First-principles data

formula  system  method  remark  initial-state Zn 1s binding-energy shift (relative to its element's mean in the defect-free film) [eV]  initial-state Zn 1s binding-energy shift (relative to the same atom without the defect) [eV]
amorphous InGaZnO4 (a-InGaZnO4)  Zn atom (bonded to 4 O; 2.63 Å from the defect) at interstitial H (charge -1; as a hydroxyl; nearest metals In at 2.6 Å, Zn at 2.6 Å, Ga at 2.7 Å, In at 2.7 Å and In at 2.7 Å)  r²SCAN  not checked against measurements; a learned potential made the glass; metals trap two of the electrons, and in HSE06 such forms are almost never as stable as charge +1; without the cell's charged background, about 0.2 eV higher per unit of positive charge; with the core hole its sign may differ  0.43  0.21